With r2SCAN+rVV10, we obtain for PbK$_3$Rb$_3$Br$_8$ in R$\bar{3}$m a quadrupole coupling size (K) of 0.858 MHz, a highest NQR line (K) of 0.445 MHz, a field gradient Vzz (Pb) of 0.84 ×10²¹ V/m² and a field gradient's asymmetry (Pb) of 0.00.

Calculations on BiNbZr$_3$ in C2/m with r²SCAN yield a quadrupole coupling size (Bi) of 144 MHz and a highest NQR line (Bi) of 23.9 MHz.

Calculations on Pt$_4$SrBa$_2$Sb$_3$ in P$\bar{4}$m2 with r2SCAN+rVV10 yield a quadrupole coupling size (Sr) of 69.1 MHz and a highest NQR line (Sr) of 11.5 MHz.

Calculations on MgCu4Al3 in P4/mmm with r²SCAN yield a quadrupole coupling size (Cu) of 2.26 MHz and a highest NQR line (Cu) of 1.14 MHz.

Calculations on AlLaGe$_2$O$_7$ in P2$_1$/c with r²SCAN yield a quadrupole coupling size (Al) of 5.39 MHz and a highest NQR line (Al) of 1.56 MHz.

Calculations on GaCuNiSr in R3m with r²SCAN yield a quadrupole coupling size (Ni) of 16.6 MHz, a highest NQR line (Ni) of 8.29 MHz, a field gradient Vzz (Cu) of 6.99 ×10²¹ V/m², a field gradient's asymmetry (Cu) of 0.00, a quadrupole coupling size (Cu) of 37.2 MHz and a highest NQR line (Cu) of 18.6 MHz.

With r²SCAN, we obtain for W$_2$V$_3$Ti in P$\bar{3}$m1 a quadrupole coupling size (V) of 1.49 MHz and a highest NQR line (V) of 0.319 MHz.

Calculations on CrCoSe$_2$ in Pmm2 with r2SCAN+rVV10 yield a quadrupole coupling size (Cr) of 8.93 MHz and a highest NQR line (Cr) of 4.47 MHz.

Calculations on InCsO in Cmce with r2SCAN+rVV10 yield a quadrupole coupling size (In) of 243 MHz, a highest NQR line (In) of 39.5 MHz, a field gradient Vzz (O) of -5.33 ×10²¹ V/m², a field gradient's asymmetry (O) of 0.91, a quadrupole coupling size (O) of 3.30 MHz and a highest NQR line (O) of 0.885 MHz.

With r²SCAN, we obtain for K2SrNb6Cl18 in R-3 a quadrupole coupling size (Sr) of 0.678 MHz, a highest NQR line (Sr) of 0.113 MHz, a field gradient Vzz (Nb) of -8.03 ×10²¹ V/m², a field gradient's asymmetry (Nb) of 0.05, a quadrupole coupling size (Nb) of 62.1 MHz and a highest NQR line (Nb) of 10.4 MHz.

Calculations on GaS in R$\bar{3}$m with r2SCAN+rVV10 yield a quadrupole coupling size (S) of 10.2 MHz and a highest NQR line (S) of 5.08 MHz.

Calculations on InCuS$_2$ in Pnma with r²SCAN yield a quadrupole coupling size (In) of 38.9 MHz and a highest NQR line (In) of 6.12 MHz.